Calculated properties

With ωB97M-V//ωB97X-D3(BJ), we obtain for gaseous Sn(O)Me (name: methyloxotin) (remark: spin-contaminated) a Sn 5p character of the orbital vacated on vertical ionization of 33 %, a C 2p character of the orbital vacated on vertical ionization of 28 %, a Sn 5s character of the orbital vacated on vertical ionization of 24 %, an O 2p character of the orbital vacated on vertical ionization of 6 % and a root-mean-square orbital radius r_rms of the electron removed by vertical ionization of 1.9 angstrom.

Calculations on gaseous SnMe2(OMe) (name: methoxodimethyltin) with ωB97M-V//ωB97X-D3(BJ) yield a Sn 5p character of the orbital vacated on vertical ionization of 46 %, a Sn 5s character of the orbital vacated on vertical ionization of 17 %, a C 2p character of the orbital vacated on vertical ionization of 15 %, an O 2p character of the orbital vacated on vertical ionization of 11 %, a H 1s character of the orbital vacated on vertical ionization of 5 % and a root-mean-square orbital radius r_rms of the electron removed by vertical ionization of 1.9 angstrom.